Relaxed structures from a DFT study of PH3 adsorbed on β-Si3N4(0001) with 6.0 Si-H and 6.0 NH per nm²

They can include metastable forms and reference structures, such as a clean host or a free molecule. Learned potentials proposed many of the starting structures, and made any amorphous part.

A slab (H39N60PSi45), relaxed in r2SCAN+rVV10 with the first 60 atoms held:
145
Lattice="13.1581 0 0 -6.5791 11.3953 0 0 0 25" pbc="T T F"
H 10.907 0.976 5
H 6.859 1.361 5
H 1.971 1.461 5
H 4.328 4.775 5
H 0.28 5.159 5
H 8.55 5.26 5
H -2.251 8.573 5
H 6.859 8.957 5
H 1.971 9.058 5
H 4.546 1.866 5.36
H -0.657 2.727 5.36
H 9.268 3.005 5.359
H -2.033 5.664 5.36
H 5.922 6.525 5.36
H 2.689 6.803 5.359
H 4.546 9.463 5.36
H -0.657 10.323 5.36
H -3.89 10.602 5.359
N 8.772 0 6.197
Si 10.487 0.212 6.197
Si 7.731 1.379 6.197
Si 1.52 2.207 6.197
N -0.203 2.392 6.197
N 4.609 2.426 6.197
N 8.752 2.779 6.197
N 2.193 3.798 6.197
Si 3.908 4.011 6.197
Si 1.152 5.177 6.197
Si 8.099 6.006 6.197
N -1.97 6.225 6.197
N 6.376 6.191 6.197
N 2.173 6.577 6.197
N -4.386 7.597 6.197
Si -2.672 7.809 6.197
Si 7.731 8.975 6.197
Si 1.52 9.804 6.197
N -0.203 9.989 6.197
N 4.609 10.023 6.197
N -4.406 10.375 6.197
N 4.386 0 7.649
N 10.985 1.02 7.649
N 1.97 1.372 7.649
N 6.782 1.406 7.649
Si 5.059 1.591 7.649
Si -1.152 2.42 7.649
Si 9.251 3.586 7.649
N -2.193 3.799 7.649
N 4.406 4.818 7.649
N 0.203 5.205 7.649
N 8.549 5.171 7.649
Si -1.52 5.389 7.649
Si 5.427 6.218 7.649
Si 2.672 7.384 7.649
N 4.386 7.597 7.649
N -2.173 8.617 7.649
N 1.97 8.969 7.649
N 6.782 9.003 7.649
Si 5.059 9.188 7.649
Si -1.152 10.017 7.649
Si -3.908 11.183 7.649
N 8.772 0 9.113
Si 10.488 0.201 9.094
Si 7.739 1.386 9.094
Si 1.509 2.211 9.094
N -0.219 2.393 9.104
N 4.616 2.413 9.102
N 8.761 2.791 9.104
N 2.193 3.798 9.113
Si 3.91 3.999 9.095
Si 1.161 5.184 9.094
Si 8.088 6.01 9.094
N -1.963 6.211 9.104
N 6.36 6.192 9.104
N 2.182 6.59 9.104
N -4.386 7.598 9.113
Si -2.67 7.798 9.094
Si 7.739 8.984 9.095
Si 1.508 9.808 9.095
N -0.218 9.989 9.102
N 4.616 10.01 9.104
N -4.399 10.389 9.102
N 10.963 1.021 10.534
N 1.979 1.388 10.534
N 6.792 1.391 10.534
N 4.387 4.816 10.536
N 0.214 5.185 10.534
N 8.561 5.189 10.534
N -2.192 8.617 10.534
N 1.977 8.986 10.536
N 6.794 8.989 10.536
Si 5.075 1.59 10.566
Si -1.162 2.404 10.568
Si 9.242 3.602 10.568
Si -1.502 5.388 10.568
Si 5.418 6.203 10.569
Si 2.663 7.401 10.569
Si 5.078 9.188 10.569
Si -1.161 10.003 10.566
Si -3.915 11.197 10.567
N 4.386 0 10.673
N -2.193 3.798 10.683
N 4.386 7.597 10.684
Si 10.472 0.253 12.008
Si 7.7 1.351 12.007
Si 1.559 2.195 12.007
N -0.146 2.363 11.953
N 4.599 2.483 11.952
N 8.699 2.743 11.953
Si 3.897 4.046 12.008
Si 1.123 5.145 12.007
Si 8.141 5.997 12.007
N 6.435 6.163 11.953
N -1.974 6.288 11.953
N 2.121 6.539 11.953
Si -2.68 7.849 12.008
Si 7.706 8.95 12.009
Si 1.553 9.796 12.009
N -0.151 9.97 11.953
N 4.602 10.088 11.954
N -4.448 10.338 11.954
N 8.769 0.001 12.162
N 2.193 3.796 12.162
N -4.384 7.598 12.162
H 4.496 1.897 12.773
H -0.602 2.692 12.794
H 9.21 2.974 12.795
H -2.025 5.732 12.796
H 5.981 6.495 12.794
H 2.63 6.771 12.796
H 4.54 9.529 12.794
H -0.611 10.344 12.775
H -3.883 10.537 12.772
H 10.943 1.041 13.17
H 2.004 1.395 13.172
H 6.785 1.369 13.171
H 4.367 4.834 13.17
H 0.207 5.161 13.17
H 8.587 5.195 13.17
H -2.208 8.633 13.174
H 1.999 8.994 13.172
H 6.788 8.962 13.171
P 4.38 0.058 14.88
H 4.409 1.286 15.587
H -1.14 10.881 15.629
H -3.217 10.896 15.694

A slab (H39N60PSi45), relaxed in r2SCAN+rVV10 with the first 60 atoms held:
145
Lattice="13.1581 0 0 -6.5791 11.3953 0 0 0 25" pbc="T T F"
H 10.907 0.976 5
H 6.859 1.361 5
H 1.971 1.461 5
H 4.328 4.775 5
H 0.28 5.159 5
H 8.55 5.26 5
H -2.251 8.573 5
H 6.859 8.957 5
H 1.971 9.058 5
H 4.546 1.866 5.36
H -0.657 2.727 5.36
H 9.268 3.005 5.359
H -2.033 5.664 5.36
H 5.922 6.525 5.36
H 2.689 6.803 5.359
H 4.546 9.463 5.36
H -0.657 10.323 5.36
H -3.89 10.602 5.359
N 8.772 0 6.197
Si 10.487 0.212 6.197
Si 7.731 1.379 6.197
Si 1.52 2.207 6.197
N -0.203 2.392 6.197
N 4.609 2.426 6.197
N 8.752 2.779 6.197
N 2.193 3.798 6.197
Si 3.908 4.011 6.197
Si 1.152 5.177 6.197
Si 8.099 6.006 6.197
N -1.97 6.225 6.197
N 6.376 6.191 6.197
N 2.173 6.577 6.197
N -4.386 7.597 6.197
Si -2.672 7.809 6.197
Si 7.731 8.975 6.197
Si 1.52 9.804 6.197
N -0.203 9.989 6.197
N 4.609 10.023 6.197
N -4.406 10.375 6.197
N 4.386 0 7.649
N 10.985 1.02 7.649
N 1.97 1.372 7.649
N 6.782 1.406 7.649
Si 5.059 1.591 7.649
Si -1.152 2.42 7.649
Si 9.251 3.586 7.649
N -2.193 3.799 7.649
N 4.406 4.818 7.649
N 0.203 5.205 7.649
N 8.549 5.171 7.649
Si -1.52 5.389 7.649
Si 5.427 6.218 7.649
Si 2.672 7.384 7.649
N 4.386 7.597 7.649
N -2.173 8.617 7.649
N 1.97 8.969 7.649
N 6.782 9.003 7.649
Si 5.059 9.188 7.649
Si -1.152 10.017 7.649
Si -3.908 11.183 7.649
N 8.772 0 9.111
Si 10.488 0.202 9.093
Si 7.739 1.386 9.094
Si 1.51 2.212 9.093
N -0.218 2.392 9.104
N 4.616 2.413 9.104
N 8.761 2.791 9.103
N 2.193 3.799 9.111
Si 3.909 4 9.094
Si 1.16 5.184 9.094
Si 8.088 6.01 9.094
N -1.963 6.211 9.104
N 6.36 6.191 9.104
N 2.181 6.59 9.104
N -4.386 7.596 9.11
Si -2.67 7.798 9.094
Si 7.739 8.982 9.093
Si 1.509 9.809 9.094
N -0.219 9.99 9.104
N 4.616 10.01 9.104
N -4.399 10.388 9.104
N 10.963 1.022 10.532
N 1.984 1.391 10.531
N 6.79 1.386 10.533
N 4.384 4.822 10.533
N 0.213 5.184 10.534
N 8.562 5.187 10.533
N -2.196 8.618 10.533
N 1.982 8.988 10.533
N 6.791 8.981 10.53
Si 5.075 1.59 10.568
Si -1.159 2.403 10.569
Si 9.244 3.6 10.568
Si -1.503 5.389 10.569
Si 5.419 6.205 10.569
Si 2.663 7.401 10.569
Si 5.077 9.19 10.569
Si -1.163 10.002 10.569
Si -3.917 11.197 10.57
N 4.384 0 10.683
N -2.191 3.797 10.685
N 4.386 7.599 10.686
Si 10.47 0.258 12.005
Si 7.698 1.348 12.007
Si 1.567 2.201 12.002
N -0.142 2.353 11.956
N 4.603 2.493 11.952
N 8.697 2.74 11.952
Si 3.897 4.054 12.007
Si 1.121 5.15 12.007
Si 8.142 5.993 12.007
N 6.436 6.16 11.952
N -1.973 6.29 11.953
N 2.117 6.544 11.953
Si -2.682 7.851 12.008
Si 7.701 8.94 12.004
Si 1.558 9.793 12.007
N -0.147 9.958 11.953
N 4.611 10.095 11.956
N -4.469 10.34 11.953
N 2.193 3.803 12.156
N -4.385 7.595 12.155
N 2.19 11.394 12.157
H 4.553 1.938 12.796
H -0.594 2.69 12.796
H 9.201 2.976 12.797
H -2.019 5.737 12.798
H 5.981 6.48 12.797
H 2.622 6.78 12.798
H 4.534 9.532 12.793
H -0.606 10.269 12.8
H -3.989 10.585 12.81
H 10.933 1.053 13.164
H 2.029 1.405 13.162
H 6.783 1.363 13.17
H 4.367 4.84 13.17
H 0.205 5.16 13.17
H 8.587 5.193 13.169
H -2.213 8.636 13.171
H 6.777 8.939 13.16
H 2.007 8.993 13.17
H 13.058 0.045 13.96
P -5.944 11.194 15.144
H 0.345 1.074 15.698
H 6.124 10.57 15.807

A slab (H39N60PSi45), relaxed in r2SCAN+rVV10 with the first 60 atoms held:
145
Lattice="13.1581 0 0 -6.5791 11.3953 0 0 0 25" pbc="T T F"
H 10.907 0.976 5
H 6.859 1.361 5
H 1.971 1.461 5
H 4.328 4.775 5
H 0.28 5.159 5
H 8.55 5.26 5
H -2.251 8.573 5
H 6.859 8.957 5
H 1.971 9.058 5
H 4.546 1.866 5.36
H -0.657 2.727 5.36
H 9.268 3.005 5.359
H -2.033 5.664 5.36
H 5.922 6.525 5.36
H 2.689 6.803 5.359
H 4.546 9.463 5.36
H -0.657 10.323 5.36
H -3.89 10.602 5.359
N 8.772 0 6.197
Si 10.487 0.212 6.197
Si 7.731 1.379 6.197
Si 1.52 2.207 6.197
N -0.203 2.392 6.197
N 4.609 2.426 6.197
N 8.752 2.779 6.197
N 2.193 3.798 6.197
Si 3.908 4.011 6.197
Si 1.152 5.177 6.197
Si 8.099 6.006 6.197
N -1.97 6.225 6.197
N 6.376 6.191 6.197
N 2.173 6.577 6.197
N -4.386 7.597 6.197
Si -2.672 7.809 6.197
Si 7.731 8.975 6.197
Si 1.52 9.804 6.197
N -0.203 9.989 6.197
N 4.609 10.023 6.197
N -4.406 10.375 6.197
N 4.386 0 7.649
N 10.985 1.02 7.649
N 1.97 1.372 7.649
N 6.782 1.406 7.649
Si 5.059 1.591 7.649
Si -1.152 2.42 7.649
Si 9.251 3.586 7.649
N -2.193 3.799 7.649
N 4.406 4.818 7.649
N 0.203 5.205 7.649
N 8.549 5.171 7.649
Si -1.52 5.389 7.649
Si 5.427 6.218 7.649
Si 2.672 7.384 7.649
N 4.386 7.597 7.649
N -2.173 8.617 7.649
N 1.97 8.969 7.649
N 6.782 9.003 7.649
Si 5.059 9.188 7.649
Si -1.152 10.017 7.649
Si -3.908 11.183 7.649
N 8.772 0.001 9.113
Si 10.489 0.202 9.095
Si 7.739 1.387 9.095
Si 1.508 2.211 9.095
N -0.218 2.392 9.102
N 4.616 2.412 9.104
N 8.76 2.791 9.101
N 2.192 3.798 9.113
Si 3.909 3.999 9.094
Si 1.16 5.184 9.094
Si 8.088 6.01 9.094
N -1.963 6.212 9.102
N 6.36 6.191 9.104
N 2.182 6.59 9.104
N -4.386 7.597 9.113
Si -2.669 7.798 9.095
Si 7.74 8.982 9.094
Si 1.509 9.809 9.094
N -0.219 9.99 9.104
N 4.616 10.01 9.104
N -4.398 10.388 9.104
N 10.966 1.02 10.534
N 1.977 1.389 10.536
N 6.793 1.391 10.536
N 4.383 4.819 10.534
N 0.213 5.189 10.534
N 8.558 5.187 10.534
N -2.192 8.614 10.536
N 1.982 8.988 10.534
N 6.793 8.983 10.534
Si 5.077 1.591 10.569
Si -1.161 2.407 10.566
Si 9.243 3.601 10.566
Si -1.504 5.388 10.566
Si 5.417 6.203 10.568
Si 2.663 7.401 10.568
Si 5.077 9.187 10.568
Si -1.161 10.001 10.569
Si -3.917 11.199 10.569
N 4.386 0 10.684
N -2.193 3.798 10.672
N 4.386 7.597 10.683
Si 10.478 0.253 12.007
Si 7.706 1.353 12.008
Si 1.554 2.199 12.008
N -0.15 2.374 11.953
N 4.603 2.491 11.953
N 8.708 2.741 11.952
Si 3.894 4.052 12.007
Si 1.121 5.15 12.008
Si 8.138 5.993 12.007
N 6.433 6.162 11.953
N -1.981 6.28 11.953
N 2.12 6.542 11.953
Si -2.682 7.843 12.009
Si 7.702 8.943 12.007
Si 1.562 9.795 12.007
N -0.144 9.962 11.953
N 4.605 10.087 11.953
N -4.459 10.337 11.953
N 8.774 0.001 12.161
N 2.191 3.8 12.161
N 8.772 7.594 12.161
H 4.545 1.933 12.795
H -0.605 2.76 12.772
H 9.268 2.946 12.773
H -2.08 5.695 12.775
H 5.977 6.488 12.795
H 2.63 6.773 12.795
H 4.55 9.529 12.795
H -0.599 10.29 12.795
H -3.947 10.567 12.795
H 10.95 1.037 13.173
H 2.002 1.398 13.171
H 6.788 1.365 13.171
H 4.365 4.838 13.17
H 0.207 5.166 13.173
H 8.581 5.192 13.173
H -2.212 8.632 13.171
H 2.007 8.994 13.17
H 6.785 8.958 13.17
P 10.941 3.769 14.889
H 9.875 3.15 15.588
H -1.21 3.128 15.654
H -2.231 4.934 15.696

A slab (H39N60PSi45), relaxed in r2SCAN+rVV10 with the first 60 atoms held:
145
Lattice="13.1581 0 0 -6.5791 11.3953 0 0 0 25" pbc="T T F"
H 10.907 0.976 5
H 6.859 1.361 5
H 1.971 1.461 5
H 4.328 4.775 5
H 0.28 5.159 5
H 8.55 5.26 5
H -2.251 8.573 5
H 6.859 8.957 5
H 1.971 9.058 5
H 4.546 1.866 5.36
H -0.657 2.727 5.36
H 9.268 3.005 5.359
H -2.033 5.664 5.36
H 5.922 6.525 5.36
H 2.689 6.803 5.359
H 4.546 9.463 5.36
H -0.657 10.323 5.36
H -3.89 10.602 5.359
N 8.772 0 6.197
Si 10.487 0.212 6.197
Si 7.731 1.379 6.197
Si 1.52 2.207 6.197
N -0.203 2.392 6.197
N 4.609 2.426 6.197
N 8.752 2.779 6.197
N 2.193 3.798 6.197
Si 3.908 4.011 6.197
Si 1.152 5.177 6.197
Si 8.099 6.006 6.197
N -1.97 6.225 6.197
N 6.376 6.191 6.197
N 2.173 6.577 6.197
N -4.386 7.597 6.197
Si -2.672 7.809 6.197
Si 7.731 8.975 6.197
Si 1.52 9.804 6.197
N -0.203 9.989 6.197
N 4.609 10.023 6.197
N -4.406 10.375 6.197
N 4.386 0 7.649
N 10.985 1.02 7.649
N 1.97 1.372 7.649
N 6.782 1.406 7.649
Si 5.059 1.591 7.649
Si -1.152 2.42 7.649
Si 9.251 3.586 7.649
N -2.193 3.799 7.649
N 4.406 4.818 7.649
N 0.203 5.205 7.649
N 8.549 5.171 7.649
Si -1.52 5.389 7.649
Si 5.427 6.218 7.649
Si 2.672 7.384 7.649
N 4.386 7.597 7.649
N -2.173 8.617 7.649
N 1.97 8.969 7.649
N 6.782 9.003 7.649
Si 5.059 9.188 7.649
Si -1.152 10.017 7.649
Si -3.908 11.183 7.649
N 8.772 0.001 9.111
Si 10.488 0.202 9.094
Si 7.739 1.386 9.094
Si 1.509 2.212 9.094
N -0.218 2.393 9.104
N 4.616 2.413 9.104
N 8.76 2.791 9.104
N 2.193 3.799 9.111
Si 3.909 4 9.094
Si 1.16 5.184 9.094
Si 8.088 6.01 9.094
N -1.963 6.212 9.104
N 6.361 6.19 9.103
N 2.181 6.589 9.103
N -4.386 7.597 9.111
Si -2.67 7.799 9.094
Si 7.739 8.982 9.094
Si 1.51 9.808 9.094
N -0.218 9.99 9.104
N 4.617 10.011 9.103
N -4.398 10.388 9.104
N 10.963 1.022 10.533
N 1.983 1.392 10.533
N 6.791 1.386 10.534
N 4.383 4.821 10.532
N 0.212 5.185 10.533
N 8.561 5.189 10.534
N -2.199 8.621 10.534
N 1.989 8.988 10.53
N 6.79 8.979 10.532
Si 5.076 1.591 10.569
Si -1.161 2.406 10.568
Si 9.242 3.601 10.569
Si -1.503 5.39 10.568
Si 5.419 6.204 10.568
Si 2.664 7.399 10.567
Si 5.076 9.187 10.567
Si -1.16 10.002 10.57
Si -3.917 11.198 10.569
N 4.386 0 10.688
N -2.194 3.799 10.683
N 4.387 7.596 10.683
N -0.139 9.95 11.948
Si 10.476 0.254 12.007
Si 7.7 1.346 12.007
Si 1.56 2.198 12.006
N -0.145 2.364 11.952
N 4.604 2.496 11.951
N 8.697 2.741 11.952
Si 3.895 4.055 12.006
Si 1.121 5.148 12.007
Si 8.14 5.995 12.007
N 6.434 6.16 11.953
N -1.975 6.292 11.952
N 2.118 6.542 11.951
Si -2.686 7.852 12.006
Si 7.697 8.944 12.006
Si 1.566 9.791 12.005
N 4.606 10.089 11.952
N -4.47 10.341 11.951
N 8.773 -0.001 12.156
N 2.192 3.8 12.159
N 8.77 7.597 12.158
H 4.536 1.938 12.793
H -0.601 2.685 12.796
H 9.203 2.975 12.796
H -2.022 5.738 12.797
H 5.977 6.48 12.797
H 2.618 6.781 12.797
H 4.555 9.534 12.796
H -0.594 10.218 12.811
H -4.004 10.609 12.808
H 10.945 1.04 13.17
H 2.006 1.398 13.169
H 6.785 1.361 13.171
H 4.364 4.842 13.169
H 0.205 5.163 13.17
H 8.586 5.195 13.17
H -2.215 8.637 13.171
H 2.013 8.992 13.168
H 6.783 8.959 13.171
H -2.184 11.381 13.703
P -1.923 11.232 15.093
H 4.422 1.214 15.349
H -3.268 10.87 15.37
